Simulation summary

At the DFT-PBEsol level, Bi16FeSn15O56 [C2/m, #12] shows a ρ_calc of 8.41 g/cm^3 and a ΔE vs. competing phases of 17 meV per atom.